compound, space group, case, functional, remark, result
amorphous Ga2O3, -, "O atom (bonded to 3 Ga; 2.30 Å from the defect) at an O vacancy (charge 0; the missing O was bonded to 4 Ga; nearest metals Ga at 1.5 Å, Ga at 1.8 Å, Ga at 2.3 Å, Ga at 2.3 Å and Ga at 3.4 Å)", HSE06 on r2SCAN geometries, "such values missed their lab check; a learned potential made the glass; the sign means little, as η is near 1", oxygen-17 quadrupolar coupling C_Q 5.52 MHz
the gas-phase dissociative ionization e⁻ + TiCp(NH2) → TiCp⁺ + NH2 + 2 e⁻, -, -, CCSD(T)//ωB97X-D3(BJ), not checked against measurements, reaction threshold energy from thermochemistry at 0 K 9.92 eV
amorphous In-Ga-Zn-O (In:Ga:Zn = 3:1:2), -, "In atom (neighbours O at 2.04, 2.08, 2.19 and 2.20 Å; nearest metal Zn at 3.01 Å; 1.9 Å from the defect) with the most spin in its sphere at an O vacancy (charge +1; the missing O was bonded to 4 In; nearest metals In at 1.9 Å, In at 2.2 Å, In at 2.3 Å, In at 2.4 Å and Ga at 3.4 Å)", r²SCAN, a learned potential made the glass; it may ionize in a larger cell, s-channel spin population in the atom's projector augmented-wave sphere 0.086 electrons; p-projected spin density integrated over the atomic PAW sphere 0.070 electrons; on-site d spin population (PAW sphere) 0.008 electrons
wurtzite GaN, P63mc, interstitial P, HSE06, a lower state may be missing; the guest may have taken a host atom's site; an unsure finite-size correction; the host's gap may be too narrow; this method missed its lab check, ε(5+/3+) − Ev 1.10 eV; Ec − ε(5+/3+) 2.11 eV